G0W0@ωB97X-D3(BJ)//ωB97X-D3(BJ) gives gaseous TaCl4(OtBu) (name: (tert-butoxo)tetrachlorotantalum) (remark: not checked against measurements) a binding energy of occupied level 7, counted from the highest, with levels of like energy grouped of 12.5 eV, a binding energy of occupied level 8, counted from the highest, with levels of like energy grouped of 13.1 eV, a binding energy of occupied level 9, counted from the highest, with levels of like energy grouped of 13.2 eV, a binding energy of occupied level 10, counted from the highest, with levels of like energy grouped of 13.5 eV, a binding energy of occupied level 11, counted from the highest, with levels of like energy grouped of 13.7 eV and a binding energy of occupied level 12, counted from the highest, with levels of like energy grouped of 13.9 eV. CCSD(T)//ωB97X-D3(BJ) gives the gas-phase protolysis MoO(NH2)2Cl2 + NH3 → MoO(NH2)3Cl + HCl (remark: the same calculation in ωB97M-V missed its lab check on activation energies; a lower saddle may exist; its basis overbinds saddles with such heavy atoms, so the barrier is probably too low) a 298 K enthalpy of the transition structure for elementary step 1 of 2 on the singlet PES relative to infinitely separated reactants of 45.8 kJ/mol. hybrid DFT (HSE06) gives a nitrogen interstitial neighboring a phosphorus substitutional on silicon (N_i–P_Si) in 4H-silicon carbide (most favourable atomic arrangement for each defect charge) (remark: the pair may not be bound; not checked against measurements) a lowest eigenvalue of the elastic dipole tensor in charge state +2, with the Fermi level at the VBM (positive for lattice expansion) of 1.6 eV, a P_2 (principal elastic dipole components ordered P_1 ≤ P_2 ≤ P_3, positive = expansive), q = +2, E_F = E_VBM of 7.5 eV and a P_max(q = +2, E_F = E_VBM), largest eigenvalue of the elastic dipole tensor (positive = expansion) of 26.2 eV. harmonic transition-state theory on r2SCAN+rVV10//rev-vdW-DF2 gives the reaction Rh(CH2CHCH2)(CO)2* → Rh(CH2CHCH2)(CO)* + CO* on Rh(111) precovered with 6.0 NH per nm² (1.01 nm² cell) (remark: the same calculation in rev-vdW-DF2 missed its lab check on clean surfaces' barriers; the layer rearranges into a higher form than its reference, and a lower one may exist; the slab's lower magnetic state isn't used; may be too fast, as any rise to the separated fragments isn't counted) a log10 of the forward rate constant in s⁻¹ at 200 °C of 12.0, a log10 of the forward rate constant in s⁻¹ at 300 °C of 12.2, a log10 of the forward rate constant in s⁻¹ at 400 °C of 12.3 and a base-10 logarithm of the reaction probability per incident gas molecule at 300 °C, if not blocked by the layer of 0.0. HSE06 ΔSCF on r2SCAN geometries gives an O atom (neighbours Zn at 1.89 Å (which has 4 O), In at 2.09 Å (5 O), In at 2.12 Å (5 O); 2.6 Å from the defect) at interstitial H (charge -1; as H on metal; nearest metals In at 1.9 Å, In at 2.0 Å, Zn at 2.7 Å, Ga at 2.9 Å and In at 3.4 Å) in non-crystalline In–Ga–Zn oxide with [In]:[Ga]:[Zn] = 3:1:1 (remark: not checked against measurements; a learned potential made the glass; usually not the lowest form at this charge; without the cell's charged background, about 0.2 eV higher per unit of positive charge) an O 1s core-level binding energy shift relative to the O average in the defect-free film of -1.21 eV. a mean-field microkinetic model on r2SCAN+rVV10//rev-vdW-DF2 (worse than guessing on published processes) predicts that thermal ALD of Ni2Al3 on Al-terminated Ni2Al3(10-11) from Ni(iPr-dad)2, then AlCl3, then H2 (doses: 10 Pa for 2 s then 100 Pa for 10 s then 100 Pa for 10 s, with 5 s purges, iPr-dad: 1,4-diisopropyl-1,4-diazabutadiene) (remark: this model missed its lab check; the precursor already loosens a ligand as it lands; the model has no sink for the precursor's carbon, so any that stays limits growth; no growth of Ni2Al3, with solid AlN favoured; that may be false, as this functional puts deposition too far uphill) has a net Al deposition per ALD cycle at 100 °C of 0.00 atoms/nm², a net Ni deposition per ALD cycle at 100 °C of 0.00 atoms/nm², a net Al deposition per ALD cycle at 200 °C of 0.00 atoms/nm², a net Ni deposition per ALD cycle at 200 °C of 0.00 atoms/nm², a net Al deposition per ALD cycle at 300 °C of 0.00 atoms/nm² and a net Ni deposition per ALD cycle at 300 °C of 0.00 atoms/nm². DFT (r2SCAN) gives W substituting for Al at the coincidence interface of Al-terminated θ-CuAl2(001) with Ti(0001) (substituting for Al 1.2 Å from the interface plane, one solute atom per 1.08 nm², matched at 3:15 surface cells, rotated by 15°, Ti strained by 0.1% and -3.6%) (remark: not checked against measurements; an idealized interface, with no sites tried inside the Ti; the partner has distorted; the host has moments that may be an artifact; the interface was relaxed in a higher electronic state) a ΔE_seg from a substitutional site in bulk CuAl2 (negative = attractive) of -0.79 eV. DFT (PBEsol) gives Co (Fm-3m) (in tension along [111], other stresses relaxed) (remark: past the first instability in PBEsol) a μ_tot (per 1-atom cell, 27.5% tensile strain) of 1.76 μ_B, a μ_tot (per 1-atom cell, 30% tensile strain) of 1.77 μ_B and a μ_tot (per 1-atom cell, 32.5% tensile strain) of 1.77 μ_B. HSE06 on r2SCAN+rVV10 geometries predicts that a Pca2_1 Hf0.5Zr0.5O2 (101) slab in vacuum (8 cation layers) (polar axis: c, ordering: alternate Hf and Zr planes, adsorbates per 37 Å²: 1 NH2⁻ on positive face, 1 H⁺ on negative face) (remark: not checked against measurements; the bare film is only metastable; sensitive to the arrangement of H) has an ionisation energy minus that of the adsorbate-free film (taken from the bulk valence band edge, mean of both sides) of -0.38 eV. DFT (PBEsol) predicts that MoP (P-6m2) (WC-type structure, in shear on (0001) along [2-1-10], other stresses relaxed) (remark: past the first instability in r2SCAN) has a shear force per unit deformed area at 24.5% shear strain of 28.8 GPa, a shear force per unit deformed area at 28% shear strain of 29.1 GPa and a shear force per unit deformed area at 31.5% shear strain of 28.2 GPa. DFT (r2SCAN) predicts that a vacancy of N next to interstitial H in β-Si3N4 (P63/m) (on the N site with 3 Si neighbours at a mean 1.73 Å, net spin 1 μB at charge +1 and 0 μB at charge 0, in a metastable form at charge +1) (remark: one charge is never the lowest (negative U); from an extrapolated curve; such values missed their lab check) has a reorganization energy in charge state +1, from the optimized geometry of charge state 0 of 1.30 eV and an electron–phonon coupling strength (Huang–Rhys factor) in charge state +1, from the geometry of charge state 0 of 34. LAK on r2SCAN geometries gives a Ga atom (neighbours O at 1.87, 1.94, 1.95 and 1.97 Å; H at 1.74 Å; nearest metal Ga at 2.94 Å; 1.74 Å from the defect) at an O vacancy holding one H (charge +1; as H on metal; the missing O was bonded to 3 Ga; nearest metals Ga at 1.8 Å, Ga at 1.8 Å, Ga at 2.0 Å, Zn at 2.9 Å and Ga at 3.0 Å) in amorphous ternary oxide containing gallium and zinc in a mole ratio of 5 to 1 (remark: such values missed their lab check; a learned potential made the glass) a gallium-71 quadrupolar coupling C_Q of 21.6 MHz and an electric field gradient asymmetry parameter of 0.41. r2SCAN-D4//ωB97X-D3(BJ) gives the gas-phase ion-pair formation e⁻ + Ti(CH2tBu)Cl3 → TiCl3⁻ + CH2tBu⁺ (rearranged) + e⁻ (remark: not checked against measurements) a thermochemical threshold at 0 K of 6.83 eV. DFT (LDA) predicts that CaO in the rock-salt structure with Sr occupying 4 of the 16 Ca sites in the cell (one quasi-random cell, stress-free, space group Fmm2, pseudocubic axes a ≤ b ≤ c) (remark: not checked against measurements; includes local shifts around the defects) has an average Ca polar off-centering along a of 0.000 Å, an avg. Ca polar shift ∥ b of 0.000 Å, a mean Ca polar displacement along the c axis of 0.000 Å and a P_ionic from formal oxidation states of 0.0 μC/cm². DFT (r2SCAN) predicts that a rhodium substitutional on germanium (Rh_Ge) in argutite (germanium dioxide) (N↑ − N↓ equivalent to 2 μB at q = +1 and 1 μB at q = 0) (remark: this method missed its lab check) has a transition level ε(+1/0) measured from the VBM of 0.24 eV and a transition level ε(+1/0) measured down from the CBM of 2.26 eV. DFT (r2SCAN) gives an In atom (bonded to 6 O; to 5 O without the defect; 2.47 Å from the defect) at interstitial H (charge +1; as a hydroxyl; nearest metals In at 2.5 Å, In at 2.6 Å, In at 2.7 Å, In at 2.7 Å and Ga at 3.2 Å) in amorphous ternary oxide containing indium and gallium in a mole ratio of 2 to 1 (remark: such values missed their lab check, which had only other elements; a learned potential made the glass) a ¹¹⁵In nuclear quadrupole coupling constant (C_Q) of 256 MHz and an electric field gradient asymmetry parameter of 0.33.